Simulation summary

uncharged aqueous species [Hf(HO2)2(OH)2(H2O)2], distorted pentagonal bipyramidal, singlet, ligand bound by 2 O and 1 OH, protonated at O and coordinated O; ligand, in any protonation state: peroxide
functional: ωB97M-V/SMD//B3LYP-D4 with no outer waters
Hf IAO atomic charge: 1.69 e
mean IAO partial charge per coordinated HO2: -0.50 e
average IAO charge per hydroxide ligand: -0.50 e
mean IAO fragment charge per aquo ligand: 0.16 e
IAO charge on the most positive H: 0.438 e

[Hf(C6H4O2)(OH)3(H2O)]- in aqueous media, distorted octahedral, singlet, ligand bound by 2 phenolic O; ligand, in any protonation state: catecholate
functional: ωB97M-V/SMD//B3LYP-D4 with no outer waters
Hf IAO atomic charge: 1.68 e
intrinsic atomic orbital charge on the catecholate ligand: -1.29 e
average IAO charge per hydroxide ligand: -0.52 e
IAO charge on the water ligand: 0.16 e
IAO charge on the most positive H: 0.433 e